Calculations on Sn2ZnAuSr2 (P-6m2) with r²SCAN yield an Im ε_inter at ħω = 0.5 eV of 12, an Im ε_inter at ħω = 0.75 eV of 7.9, an Im ε_inter at ħω = 1 eV of 22, an Im ε_inter at ħω = 1.25 eV of 24, an Im ε_inter at ħω = 1.5 eV of 21 and an Im ε_inter at ħω = 2 eV of 14.

Calculations on Zn2MgSr3 (P4/mmm) with r²SCAN yield an Im ε_inter at ħω = 3 eV of 4.8 and an Im ε_inter at ħω = 5 eV of 3.3.

With r²SCAN, we obtain for Ni4PdPt (Pmmm) an Im ε_inter at ħω = 3 eV of 9.6 and an Im ε_inter at ħω = 5 eV of 5.1.

With r²SCAN, we obtain for Co3Fe2Mn (P4/mmm) an Im ε_inter at ħω = 0.5 eV of 34, an Im ε_inter at ħω = 0.75 eV of 24, an Im ε_inter at ħω = 1 eV of 25, an Im ε_inter at ħω = 1.25 eV of 25, an Im ε_inter at ħω = 1.5 eV of 32 and an Im ε_inter at ħω = 2 eV of 23.

With r²SCAN, we obtain for GaZn2Au8 (C2/m) an Im ε_inter at ħω = 3 eV of 8.0 and an Im ε_inter at ħω = 5 eV of 4.7.

With r²SCAN, we obtain for GaPt5Pd2 (Pbam) an Im ε_inter at ħω = 3 eV of 12 and an Im ε_inter at ħω = 5 eV of 5.6.

Calculations on Zr5HfSi4 (P4/m) with r²SCAN yield an Im ε_inter at ħω = 3 eV of 14 and an Im ε_inter at ħω = 5 eV of 11.

With r²SCAN, we obtain for Y4Pd2Cu (R-3m) an Im ε_inter at ħω = 3 eV of 5.1 and an Im ε_inter at ħω = 5 eV of 6.5.

Calculations on La2Au3In (Fmmm) with r²SCAN yield an Im ε_inter at ħω = 0.5 eV of 79, an Im ε_inter at ħω = 0.75 eV of 53, an Im ε_inter at ħω = 1 eV of 32, an Im ε_inter at ħω = 1.25 eV of 23, an Im ε_inter at ħω = 1.5 eV of 19 and an Im ε_inter at ħω = 2 eV of 13.

With r²SCAN, we obtain for Zn3CuRh4 (I4/mmm) an Im ε_inter at ħω = 0.5 eV of 105, an Im ε_inter at ħω = 0.75 eV of 37, an Im ε_inter at ħω = 1 eV of 19, an Im ε_inter at ħω = 1.25 eV of 14, an Im ε_inter at ħω = 1.5 eV of 12 and an Im ε_inter at ħω = 2 eV of 12.

With r²SCAN, we obtain for AgTiHf2C (P4/mmm) an Im ε_inter at ħω = 3 eV of 14 and an Im ε_inter at ħω = 5 eV of 8.6.

With r²SCAN, we obtain for AlGaMg2 (C2/m) an Im ε_inter at ħω = 3 eV of 9.5 and an Im ε_inter at ħω = 5 eV of 1.6.

Calculations on PdHf3C (Cmcm) with r²SCAN yield an Im ε_inter at ħω = 3 eV of 8.0 and an Im ε_inter at ħω = 5 eV of 8.6.

Calculations on Au2Mg5Sr (Immm) with r²SCAN yield an Im ε_inter at ħω = 0.5 eV of 90, an Im ε_inter at ħω = 0.75 eV of 50, an Im ε_inter at ħω = 1 eV of 30, an Im ε_inter at ħω = 1.25 eV of 20, an Im ε_inter at ħω = 1.5 eV of 16 and an Im ε_inter at ħω = 2 eV of 12.

Calculations on AuMo4V5 (P4/mmm) with r²SCAN yield an Im ε_inter at ħω = 0.5 eV of 106, an Im ε_inter at ħω = 0.75 eV of 79, an Im ε_inter at ħω = 1 eV of 70, an Im ε_inter at ħω = 1.25 eV of 53, an Im ε_inter at ħω = 1.5 eV of 37 and an Im ε_inter at ħω = 2 eV of 28.

With r²SCAN, we obtain for YRhGa4Al (P4/mmm) an Im ε_inter at ħω = 0.5 eV of 38, an Im ε_inter at ħω = 0.75 eV of 33, an Im ε_inter at ħω = 1 eV of 28, an Im ε_inter at ħω = 1.25 eV of 24, an Im ε_inter at ħω = 1.5 eV of 25 and an Im ε_inter at ħω = 2 eV of 22.

With r²SCAN, we obtain for MnFe3Co4 (Im-3m) an Im ε_inter at ħω = 0.5 eV of 14, an Im ε_inter at ħω = 0.75 eV of 11, an Im ε_inter at ħω = 1 eV of 17, an Im ε_inter at ħω = 1.25 eV of 27, an Im ε_inter at ħω = 1.5 eV of 28 and an Im ε_inter at ħω = 2 eV of 22.

With r²SCAN, we obtain for Zn2NiSr2 (C2/m) an Im ε_inter at ħω = 3 eV of 5.8 and an Im ε_inter at ħω = 5 eV of 2.2.

With r²SCAN, we obtain for AuLaSrSi3 (Fmmm) an Im ε_inter at ħω = 0.5 eV of 17, an Im ε_inter at ħω = 0.75 eV of 16, an Im ε_inter at ħω = 1 eV of 10, an Im ε_inter at ħω = 1.25 eV of 13, an Im ε_inter at ħω = 1.5 eV of 14 and an Im ε_inter at ħω = 2 eV of 17.

With r²SCAN, we obtain for Ti3Ni2Ru (P4/mmm) an Im ε_inter at ħω = 3 eV of 24 and an Im ε_inter at ħω = 5 eV of 13.

Calculations on Hg4Na2K (I4/mmm) with r²SCAN yield an Im ε_inter at ħω = 0.5 eV of 18, an Im ε_inter at ħω = 0.75 eV of 13, an Im ε_inter at ħω = 1 eV of 16, an Im ε_inter at ħω = 1.25 eV of 14, an Im ε_inter at ħω = 1.5 eV of 6.9 and an Im ε_inter at ħω = 2 eV of 3.0.

Calculations on Cu4Mg3P4 (Immm) with r²SCAN yield an Im ε_inter at ħω = 0.5 eV of 14, an Im ε_inter at ħω = 0.75 eV of 7.5, an Im ε_inter at ħω = 1 eV of 7.4, an Im ε_inter at ħω = 1.25 eV of 7.5, an Im ε_inter at ħω = 1.5 eV of 5.5 and an Im ε_inter at ħω = 2 eV of 7.2.

Calculations on NiFe4W (F-43m) with r²SCAN yield an Im ε_inter at ħω = 0.5 eV of 61, an Im ε_inter at ħω = 0.75 eV of 80, an Im ε_inter at ħω = 1 eV of 64, an Im ε_inter at ħω = 1.25 eV of 45, an Im ε_inter at ħω = 1.5 eV of 36 and an Im ε_inter at ħω = 2 eV of 28.

With r²SCAN, we obtain for ZnCu2 (Cmcm) an Im ε_inter at ħω = 3 eV of 6.3 and an Im ε_inter at ħω = 5 eV of 6.6.

With r²SCAN, we obtain for Zr2Sc (C2/m) an Im ε_inter at ħω = 3 eV of 15 and an Im ε_inter at ħω = 5 eV of 7.2.

With r²SCAN, we obtain for Ga2Zn6Y (P4/mmm) an Im ε_inter at ħω = 3 eV of 23 and an Im ε_inter at ħω = 5 eV of 4.3.

With r²SCAN, we obtain for AlGa2Ir2NiZr3 (Amm2) an Im ε_inter at ħω = 0.5 eV of 48, an Im ε_inter at ħω = 0.75 eV of 21, an Im ε_inter at ħω = 1 eV of 25, an Im ε_inter at ħω = 1.25 eV of 26, an Im ε_inter at ħω = 1.5 eV of 34 and an Im ε_inter at ħω = 2 eV of 24.

With r²SCAN, we obtain for Al2NiMn (P4/mmm) an Im ε_inter at ħω = 3 eV of 13 and an Im ε_inter at ħω = 5 eV of 9.2.

With r²SCAN, we obtain for Zr5Cu4Zn (P4/mmm) an Im ε_inter at ħω = 0.5 eV of 67, an Im ε_inter at ħω = 0.75 eV of 52, an Im ε_inter at ħω = 1 eV of 39, an Im ε_inter at ħω = 1.25 eV of 24, an Im ε_inter at ħω = 1.5 eV of 20 and an Im ε_inter at ħω = 2 eV of 17.

With r²SCAN, we obtain for In2Pd5Ba (Immm) an Im ε_inter at ħω = 0.5 eV of 56, an Im ε_inter at ħω = 0.75 eV of 34, an Im ε_inter at ħω = 1 eV of 23, an Im ε_inter at ħω = 1.25 eV of 24, an Im ε_inter at ħω = 1.5 eV of 24 and an Im ε_inter at ħω = 2 eV of 22.

With r²SCAN, we obtain for PdNi2Hf2 (P4/mbm) an Im ε_inter at ħω = 0.5 eV of 86, an Im ε_inter at ħω = 0.75 eV of 61, an Im ε_inter at ħω = 1 eV of 42, an Im ε_inter at ħω = 1.25 eV of 26, an Im ε_inter at ħω = 1.5 eV of 25 and an Im ε_inter at ħω = 2 eV of 15.

Calculations on CrNaAsO (Pmma) with r²SCAN yield an Im ε_inter at ħω = 0.5 eV of 7.4, an Im ε_inter at ħω = 0.75 eV of 7.6, an Im ε_inter at ħω = 1 eV of 9.1, an Im ε_inter at ħω = 1.25 eV of 7.1, an Im ε_inter at ħω = 1.5 eV of 4.9 and an Im ε_inter at ħω = 2 eV of 6.6.